Computed values

We ran r²SCAN+rVV10 on Mn2Se8Zr3 [No. 12] and found that its bulk modulus is 44 GPa. We ran DFT (r2SCAN) on F6HfPd [No. 148] and found that its bulk modulus is 13 GPa. We ran DFT (r2SCAN) on K6O6Pu [No. 148] and found that its bulk modulus is 26 GPa. We ran r²SCAN+U on quadruple perovskite CeCu3Mn4O12 and found that its bulk modulus is 213 GPa. We ran DFT (r2SCAN) on ScGa [Cmcm] and found that its bulk modulus is 83 GPa. We ran DFT (r2SCAN) on eulytine-type Bi4Ge3O12 and found that its bulk modulus is 57 GPa. We ran DFT (r2SCAN) on AsP2Sn3 [No. 139] and found that its bulk modulus is 78 GPa. We ran DFT (r2SCAN) on CaZn3Zr2 [No. 123] and found that its bulk modulus is 78 GPa. We ran DFT (r2SCAN) on HfS5Tb2 [No. 62] and found that its bulk modulus is 93 GPa. When CoPtRhV [No. 47] is calculated with DFT (r2SCAN), the bulk modulus is 210 GPa. When Nb4GaC2N [P-6m2] is calculated with DFT (r2SCAN), the bulk modulus is 221 GPa. When Y2AuGa [P21/m] is calculated with DFT (r2SCAN), the bulk modulus is 80 GPa. We ran DFT (r2SCAN) on Y2CoB10 [Pbam] and found that its bulk modulus is 194 GPa. When AuInScZr [No. 99] is calculated with DFT (r2SCAN), the bulk modulus is 101 GPa. We ran DFT (r2SCAN) on La2Rh4AlGe3 [P-4m2] and found that its bulk modulus is 137 GPa. We ran DFT (r2SCAN) on InNi5P [No. 123] and found that its bulk modulus is 189 GPa.